Calculated properties

phenacite (beryllium silicate) / HSE / magnetization M: 0.0 μB per atom
trigonal As1 Ge6 N7(10-10) slab in P31c, no. 159 / DD-RSH-CAM, as a correction to r2SCAN / IP (DD-RSH-CAM, most stable surface): 6.03 eV / electron affinity (EA) from the DD-RSH-CAM hybrid functional: 2.93 eV
Mn3Fe2Si3 in P63/mcm / r²SCAN / magnetization M: 1.6 μB per atom
AlSiCN in Pmn21 / DD-r2SCANH / calculated band-gap energy: 2.9 eV
PaCo2Ga in Fm-3m / r²SCAN / E_form: -0.2 eV/atom
tetragonal Ag1 In3 P2 Te2 in P-4m2, no. 115 / HSE06+D3 / calculated Eg (direct): 0.88 eV / calculated band-gap energy (incl. SOC): 0.72 eV / calculated density: 5.65 g cm⁻³ / E_hull (compound itself excluded from the hull): 24 meV atom⁻¹
orthorhombic HfO2 (hafnia) in Pnma, no. 62 / r²SCAN / calculated band-gap energy: 5.2 eV [experimental value: HfO2 (phase not stated): band gap = 6.07 eV]
triclinic Al4 Ca7 Nd1 O24 Ta4(0 1 1) slab in P1, no. 1 / r2SCAN+U / E_surf: 1.4 J m⁻²
monoclinic Ca1 N10 Nb4 Ti2 in Cm, no. 8 / r²SCAN / E_hull (compound itself excluded from the hull): 44 meV atom⁻¹ / atomisation energy per atom: 6.27 eV/atom
half-Heusler MgNiBi(1 1 1) slab / RPBE / H adsorption energy (RPBE): -0.48 eV
Th4Co17Ir3 in P-62m / r²SCAN / shear modulus G: 36 GPa / modulus of elasticity in tension: 100 GPa
MnSn3O8 in P2/c / r2SCAN+rVV10 / calculated density: 6.76 g cm⁻³ / E_hull (compound itself excluded from the hull): 37 meV atom⁻¹ / atomisation energy per atom: 5.00 eV/atom